Simulation summary

Q: What does r²SCAN+rVV10 give for the etch step (*Sb)2GaF → the surface without it + GaF(g) (GaF leaving; once the site has reacted with 1 HF) on GaSb (110) surface, no adsorbates (1.58 nm² surface cell) (remark: it's only for a move to another site; the saddle may be that of another motion)?
A: The Bader atomic charge of the reacting gallium atom in the transition-state structure is 0.88 e.